Calculated properties

## Rh growth on Rh(100) by thermal ALD with alternating Rh(cod)(acac) and NH3 exposures, doses: 10 Pa for 2 s then 100 Pa for 10 s, with 5 s purges, acac: acetylacetonate, cod: 1,5-cyclooctadiene
a mean-field microkinetic model on r2SCAN+rVV10//rev-vdW-DF2 (worse than guessing on published processes) results
remark: this model missed its lab check; the model has no sink for the precursor's carbon, so any that stays limits growth; saturation is unsure, as dense layers rebuild the surface; no growth of Rh, with solid C favoured; that may be false, as this functional puts deposition too far uphill
net Rh loading per cycle at T = 100 °C: 0.00 atoms/nm²
net Rh loading per cycle at T = 200 °C: 0.00 atoms/nm²
net Rh loading per cycle at T = 300 °C: 0.00 atoms/nm²
net Rh loading per cycle at T = 400 °C: 0.012 atoms/nm²